Computed values

Calculations on BaMgAu2Zn2 (space group P-3m1) with DFT-PBEsol yield an elastic tensor component C33 of 81.71 GPa, an elastic tensor component C44 of 15.96 GPa, a polycrystalline Poisson's ratio ν (Hill average) of 0.332, a longitudinal wave speed cL in a polycrystal of 3.308 km s⁻¹, a shear sound speed (polycrystalline) of 1.660 km s⁻¹ and an elastic Debye temperature θD of 198.2 K.
Calculations on the (100) surface of Pb6S5Te (space group C2/m) (10.4 Å film) with sX-LDA yield an electron affinity χ of 3.46 eV.
With PET-OMat-S (machine-learned potential), we obtain for AuCu4Ag2In2 (space group C2/m) a Hill-averaged shear modulus GH of 21.81 GPa, an E_Hill of 60.94 GPa, a Γ-point frequency of the computational cell's topmost phonon branch of 173.8 1/cm, a polycrystalline Poisson's ratio ν (Hill average) of 0.397, a longitudinal wave speed cL in a polycrystal of 3.524 km s⁻¹ and a shear sound speed (polycrystalline) of 1.458 km s⁻¹.
Calculations on the (11-20) surface of PtNi3 (space group R-3m) (7.8 Å film) with DFT-PBEsol yield a mean nearest-neighbor separation of 2.397 Å, a vertical distance between the film's topmost and bottommost nuclei of 6.694 Å and a shortest interatomic distance d_min of 2.327 Å.